Cs2PtC2(10-10) (P-3m1) on Cu2SiSe3(010) (Cc) by r2SCAN+rVV10 => work of interfacial separation 0.425 J/m2, minimum distance across the interface d_min 3.51 Å, interfacial dipole shift -2.18 eV